Formula & Symmetry & Case & Theory & Result \\
\hline
Pt$_5$In$_2$ & #66 & neutral indium on the platinum site (site 1 of 3), 28-atom host supercell & r²SCAN & electronic density of states near the Fermi level (within about 0.4 eV) 0.417 states/eV per atom \\
CaCu$_3$S$_3$ & #148 & neutral sulfur self-interstitial, 28-atom host supercell & HSE & electronic density of states near the Fermi level (within about 0.4 eV) 0.382 states/eV per atom \\
Mg$_2$Cu$_3$Zn & #194 & gold substitutional on zinc, site fraction 1/6 & GAM & electronic density of states near the Fermi level (within about 0.4 eV) 0.346 states/eV per atom \\
Pt$_3$GaO$_8$ & #166 & germanium substitutional on gallium, site fraction 1/4 & HSE03 & electronic density of states near the Fermi level (within about 0.4 eV) 0.481 states/eV per atom \\
Sc$_2$ZrNi$_4$Si$_4$ & #71 & - & GGA-PBEsol & electronic density of states near the Fermi level (within about 0.4 eV) 0.521 states/eV per atom; Hill shear modulus 107.2 GPa; isotropic Young's modulus in the Voigt–Reuss–Hill (VRH) scheme 264.1 GPa; isotropic Poisson ratio (VRH) 0.232 \\
Hf$_3$Ta$_2$Ge$_3$ & #193 & tin substitutional on germanium, site fraction 1/12 & GGA-PBEsol & electronic density of states near the Fermi level (within about 0.4 eV) 0.548 states/eV per atom \\
Ta$_4$MoSi$_3$C$_8$ & #156 & neutral carbon vacancy (site 4 of 8), 48-atom host supercell & HSE & electronic density of states near the Fermi level (within about 0.4 eV) 0.321 states/eV per atom \\
La$_2$Pd$_4$AuSb$_3$ & #21 & lithium substitutional on palladium (site 2 of 3), site fraction 1/12 & HSE & electronic density of states near the Fermi level (within about 0.4 eV) 0.301 states/eV per atom \\
LaAuZnAs$_2$ & #156 & - & HSE & electronic density of states near the Fermi level (within about 0.4 eV) 0.051 states/eV per atom \\
La$_2$Pd$_2$PAsO$_2$ & #99 & neutral arsenic on the phosphorus site, 32-atom host supercell & GGA-PBEsol & electronic density of states near the Fermi level (within about 0.4 eV) 0.410 states/eV per atom \\
SrAg$_5$Al$_7$ & #8 & neutral hydrogen at an interstitial site, 26-atom host supercell & r²SCAN & electronic density of states near the Fermi level (within about 0.4 eV) 0.234 states/eV per atom \\
ordered Zr$_{0.25}$Ti$_{0.75}$Zn$_2$ & #156 & - & r²SCAN & electronic density of states near the Fermi level (within about 0.4 eV) 0.438 states/eV per atom; electron spin polarization in an energy window around E$_F$ -7.15 %; max. atomic spin moment m$_s$ 1.436 μB \\
MgLu$_2$Ge$_2$ & #127 & gallium substitutional on germanium, site fraction 1/12 & HISS & electronic density of states near the Fermi level (within about 0.4 eV) 0.225 states/eV per atom \\
ScZr$_2$Al & #123 & hafnium substitutional on zirconium, Hf doping level: 6.25% & rev-vdW-DF2 & electronic density of states near the Fermi level (within about 0.4 eV) 0.966 states/eV per atom \\
Hf$_2$Nb$_3$C$_5$ & #12 & titanium substitutional on niobium (site 1 of 2), site fraction 1/9 & r²SCAN+SOC & electronic density of states near the Fermi level (within about 0.4 eV) 0.274 states/eV per atom \\
ScGeSbSe$_4$ & #160 & neutral selenium vacancy (next to 3 Sc), 28-atom host supercell & r²SCAN+rVV10 & electronic density of states near the Fermi level (within about 0.4 eV) 0.264 states/eV per atom \\